Simulation summary

crystal	space group	case	method	remark	isotropic ¹⁷⁷Hf hyperfine coupling a [MHz]	axial ¹⁷⁷Hf hyperfine coupling b (A∥ = a + 2b) [MHz]
monoclinic hafnium dioxide	P21/c	S substituting for O (S_O), charge -1, spin 1/2, on the O site with 3 Hf at a mean 2.08 Å, about C1 symmetry, nucleus: Hf with 7 O at 2.05 to 2.26 Å, 5.58 Å from the atom with the most spin	PBEsol on HSE06 geometries	hardly checked against measurements for such a metal; the orbital term is left out, and may be large; the isotropic part lacks core polarization	14.8	-0.39